{"compound": "α-Al2O3", "space_group": "R-3c", "system": "Ta on Al's site, charge 0, spin 1, about C3 symmetry, nucleus: Al with 6 O at 1.81 to 1.99 Å, 3.25 Å from the atom with the most spin, mean of 3 alike", "method": "r2SCAN on HSE06 geometries", "²⁷Al quadrupolar coupling constant [MHz]": -3.44, "∫(ρ↑ − ρ↓) dV over the atom's Voronoi cell [electrons]": 0.006}
{"compound": "wurtzite AlN", "system": "mercury atom occupying an aluminum lattice site, charge 0, spin 1/2, about C3v symmetry, nucleus: Al with 4 N at 1.87 to 1.89 Å, 1.89 Å from the atom with the most spin, mean of 3 alike", "method": "r2SCAN on HSE06 geometries", "²⁷Al quadrupolar coupling constant [MHz]": 4.36, "∫(ρ↑ − ρ↓) dV over the atom's Voronoi cell [electrons]": -0.003}